Calculated properties

crystal	space group	case	theory	remark	result
AuCaSr2(110)	Pnma, no. 62	9.4 Å film	optB86b-vdW	-	electronic density of states near the Fermi level (within about 0.2 eV) 0.904 states/eV per atom
AlInNSb	P3m1, no. 156	-	vdW-DF-cx	-	electronic density of states near the Fermi level (within about 0.2 eV) 0.225 states/eV per atom
Sc6PtTe2	P-62m	-	r2SCAN+SOC	-	electronic density of states near the Fermi level (within about 0.2 eV) 1.089 states/eV per atom
BaScSi(100)	P4/nmm, no. 129	11.9 Å film	DFT (LDA)	-	electronic density of states near the Fermi level (within about 0.2 eV) 1.120 states/eV per atom
beta-N3U2(0001)	-	11.3 Å film	PBEsol+SOC	-	electronic density of states near the Fermi level (within about 0.2 eV) 1.378 states/eV per atom; max. atomic spin moment ms 1.304 Bohr magnetons; largest magnitude of the atomic orbital moment μL 1.361 Bohr magnetons
Al4NbNi2Ru3(010)	Amm2, no. 38	8.4 Å film	DFT-r2SCAN	-	electronic density of states near the Fermi level (within about 0.2 eV) 0.500 states/eV per atom
Co2CuNi	I-4m2, no. 119	-	DFT-r2SCAN	-	electronic density of states near the Fermi level (within about 0.2 eV) 0.828 states/eV per atom; average vF 2.952 10⁵ m/s; spin polarisation near the Fermi level -69.44 %; max. atomic spin moment ms 1.992 Bohr magnetons
RhSn4(001)	I4_1/acd, no. 142	11.6 Å film	HISS	-	electronic density of states near the Fermi level (within about 0.2 eV) 0.357 states/eV per atom
PdSnU(10-10)	P6_3/mmc, no. 194	12.8 Å film	DFT-r2SCAN	-	electronic density of states near the Fermi level (within about 0.2 eV) 0.808 states/eV per atom; spin polarisation near the Fermi level 39.06 %; max. atomic spin moment ms 2.509 Bohr magnetons
Co3Ti(100)	I4/mmm, no. 139	3.6 Å film	DFT-r2SCAN	doubtful	electronic density of states near the Fermi level (within about 0.2 eV) 1.031 states/eV per atom; spin polarisation near the Fermi level -17.57 %; max. atomic spin moment ms 1.669 Bohr magnetons
Co2Mn3(100)	C2/m, no. 12	8.2 Å film	DFT (LDA)	doubtful	electronic density of states near the Fermi level (within about 0.2 eV) 1.649 states/eV per atom
BaCuGeSr	R3m, no. 160	-	DFT-HSE06	-	electronic density of states near the Fermi level (within about 0.2 eV) 0.558 states/eV per atom; average vF 3.650 10⁵ m/s
CaCu2Ga2Sc(11-20)	P-3m1, no. 164	4.3 Å film	DFT-HSE06	-	electronic density of states near the Fermi level (within about 0.2 eV) 0.323 states/eV per atom
Ni4Si2Zr3(10-10)	P-62m, no. 189	10.9 Å film	DFT-HSE06	-	electronic density of states near the Fermi level (within about 0.2 eV) 0.611 states/eV per atom
CuTa	P4/nmm, no. 129	-	r2SCAN+SOC	-	electronic density of states near the Fermi level (within about 0.2 eV) 0.734 states/eV per atom; average vF 4.521 10⁵ m/s
TiTa2NbMo4	R-3m	(11-20) surface, 4.5 Å film	r2SCAN+SOC	-	electronic density of states near the Fermi level (within about 0.2 eV) 1.262 states/eV per atom
Pd5V2(001)	C2/c, no. 15	7.0 Å film	DFT-r2SCAN	-	electronic density of states near the Fermi level (within about 0.2 eV) 0.795 states/eV per atom; spin polarisation near the Fermi level 24.15 %; max. atomic spin moment ms 1.733 Bohr magnetons
CuMg2Ni(110)	Fm-3m, no. 225	4.3 Å film	DFT-HSE06	-	electronic density of states near the Fermi level (within about 0.2 eV) 0.336 states/eV per atom
AsNiSb(100)	Pmn2_1, no. 31	9.3 Å film	WC	-	electronic density of states near the Fermi level (within about 0.2 eV) 0.476 states/eV per atom
IrO6Ru2	-	(0001) surface slab, about 8 Å thick ({111} on the underlying cubic axes), with Se for the outermost O	DFT-HSE06	doubtful: the cells may be in different spin or electronic states, so their differences needn't come from the stated change	electronic density of states near the Fermi level (within about 0.2 eV) 0.189 states/eV per atom; spin polarisation near the Fermi level -99.45 %
AuNb8(101)	I4/mmm, no. 139	6.4 Å film	r2SCAN+SOC	-	electronic density of states near the Fermi level (within about 0.2 eV) 1.039 states/eV per atom
AlAu2CaGa	I-4m2, no. 119	-	r2SCAN+SOC	-	electronic density of states near the Fermi level (within about 0.2 eV) 0.439 states/eV per atom
Ag4Ge2Sr	Cmmm, no. 65	-	HISS	-	electronic density of states near the Fermi level (within about 0.2 eV) 0.290 states/eV per atom
Ge3Ti2Zn(010)	Amm2, no. 38	7.3 Å film	SG4	doubtful: the cells may differ in a second way, such as a distortion that only some of them made, so their differences needn't come from the stated change	electronic density of states near the Fermi level (within about 0.2 eV) 0.699 states/eV per atom
CaCu2Al	P63/mmc	(10-10) surface, 10.9 Å film	N12	doubtful	electronic density of states near the Fermi level (within about 0.2 eV) 0.456 states/eV per atom
MnCo4Al5	P4/mmm	(110) surface, 4.0 Å film	HISS	-	electronic density of states near the Fermi level (within about 0.2 eV) 0.172 states/eV per atom; spin polarisation near the Fermi level 24.57 %; max. atomic spin moment ms 4.080 Bohr magnetons
PtAuBi2	R-3m	-	DFT-PBEsol	-	electronic density of states near the Fermi level (within about 0.2 eV) 0.441 states/eV per atom; average vF 9.267 10⁵ m/s
Sb2Sr	P2_1/m, no. 11	-	DFT-HSE06	-	electronic density of states near the Fermi level (within about 0.2 eV) 0.097 states/eV per atom
IrNb8(110)	I4/mmm, no. 139	6.8 Å film	DFT-r2SCAN	-	electronic density of states near the Fermi level (within about 0.2 eV) 1.002 states/eV per atom
Cu2NiPd3(110)	P4/mmm, no. 123	6.2 Å film	DFT-r2SCAN	-	electronic density of states near the Fermi level (within about 0.2 eV) 0.580 states/eV per atom; spin polarisation near the Fermi level -49.27 %; max. atomic spin moment ms 1.183 Bohr magnetons
AgPt4	-	(101) surface slab, about 10 Å thick ({531} on the underlying cubic axes)	DFT (LDA)	-	electronic density of states near the Fermi level (within about 0.2 eV) 1.569 states/eV per atom
CuInPdTi(110)	F-43m, no. 216	6.7 Å film	DFT-HSE06	-	electronic density of states near the Fermi level (within about 0.2 eV) 0.633 states/eV per atom